Calculated properties

With HSE06, we obtain for silver replacing tungsten (Ag(W)) in 2H-WSe₂ (remark: less sure for a partly filled d or f shell; a lower state may be missing) a transition level above valence band (+1/0) of 0.22 eV, a transition level below conduction band (+1/0) of 1.29 eV, a transition level above valence band (0/-1) of 0.62 eV, a transition level below conduction band (0/-1) of 0.89 eV, a transition level above valence band (-1/-2) of 1.18 eV and a transition level below conduction band (-1/-2) of 0.33 eV.
With r2SCAN with HSE06 band edges, we obtain for an interstitial arsenic atom (Asᵢ) in α-quartz SiO₂ (P3₂21) (remark: a lower state may be missing; an unsure finite-size correction; the host's gap may be too narrow) a transition level above valence band (+3/+2) of 1.27 eV, a transition level below conduction band (+3/+2) of 6.52 eV, a transition level above valence band (+2/0) of 3.06 eV, a transition level below conduction band (+2/0) of 4.73 eV, a transition level above valence band (-2/-3) of 7.21 eV and a transition level below conduction band (-2/-3) of 0.59 eV.
Calculations on chromium replacing gallium (Cr(Ga)) in CuAu-ordered Ga₀.₅Al₀.₅As (P4̄m2) (alloy with ordered site occupancies) with HSE06 (remark: less sure for a partly filled d or f shell; this method missed its lab check) yield a transition level above valence band (+1/0) of 0.18 eV, a transition level below conduction band (+1/0) of 1.66 eV, a transition level above valence band (0/-1) of 0.80 eV and a transition level below conduction band (0/-1) of 1.05 eV.
Calculations on Cl on O's site in free-standing monolayer SnO with r2SCAN+rVV10+SOC (remark: the same atoms are lower as another defect; an unsure charge correction; such values missed their lab check) yield a transition level above valence band (-1/-2) of 3.42 eV, a transition level below conduction band (-1/-2) of -0.01 eV and a transition level relative to the vacuum level (-1/-2) of -2.44 eV.
Calculations on vanadium replacing boron in c-BN (most favourable atomic arrangement for each defect charge) with DD-r2SCAN (remark: not checked against measurements) yield a transition level above valence band (0/-1) of 5.94 eV, a pressure coefficient of the transition level's height above the valence band (0/-1) of 9 meV/GPa and a pressure coefficient of the transition level's depth below the conduction band (0/-1) of -5 meV/GPa.
With r2SCAN+rVV10 with HSE06 band edges, we obtain for iodine replacing selenium (I(Se)) in GeAsSe (Pnna) (remark: this method missed its lab check) a transition level above valence band (+1/-1) of 1.56 eV and a transition level below conduction band (+1/-1) of 0.71 eV.
Calculations on Cu on Al's site in alpha-Al2O3 (R-3c) (in its lowest form at each charge) with DD-r2SCAN (remark: not checked against measurements) yield a transition level above valence band (0/-1) of 3.52 eV, a pressure coefficient of the transition level's height above the valence band (0/-1) of 20 meV/GPa and a pressure coefficient of the transition level's depth below the conduction band (0/-1) of 30 meV/GPa.
With HSE06, we obtain for lithium replacing hafnium (Li(Hf)) in monoclinic HfO₂ (P2₁/c) (total spin moment of 0 μB in the -1 charge state and 1 μB in the -2 charge state, with a metastable structure in the -2 charge state) (remark: one charge is never the lowest (negative U)) a transition level above valence band (-1/-2) of 2.08 eV and a transition level below conduction band (-1/-2) of 3.64 eV.
Calculations on an interstitial silver atom (Agᵢ) in α-Si₃N₄ (P31c) with r2SCAN with HSE06 band edges (remark: a lower state may be missing; less sure for a partly filled d or f shell; a charge may not be stable; the host's gap may be too narrow) yield a transition level above valence band (+1/0) of 4.89 eV, a transition level below conduction band (+1/0) of 1.24 eV, a transition level above valence band (0/-1) of 5.01 eV and a transition level below conduction band (0/-1) of 1.12 eV.
Calculations on P on Nb's site in B-Nb2O5 (C2/c) with r2SCAN with HSE06 band edges (remark: a charge may not be stable; the host's gap is unsure; the carriers probably lie mostly on the host's atoms) yield a transition level above valence band (0/-2) of 3.93 eV and a transition level below conduction band (0/-2) of 0.13 eV.
Calculations on an Ru atom inserted into amorphous AlN (lowest-energy site per supercell, averaged over supercells) with DD-PBE0 on r2SCAN geometries (remark: not checked against measurements; a learned potential made the glass; charge or spin leaves the guest in some cells) yield a transition level above valence band (+4/+3) of 0.41 eV and a transition level above valence band (+3/+2) of 0.78 eV.
With r2SCAN with HSE06 band edges, we obtain for molybdenum replacing aluminum (Mo(Al)) in YAG (Y₃Al₅O₁₂) (substitutional site 16a, coordination number 6 with O ligands, mean bond length at the site 1.92 Å) (remark: less sure for a partly filled d or f shell; an unsure finite-size correction; the host's gap may be too narrow) a transition level above valence band (+3/+2) of 1.81 eV and a transition level below conduction band (+3/+2) of 4.44 eV.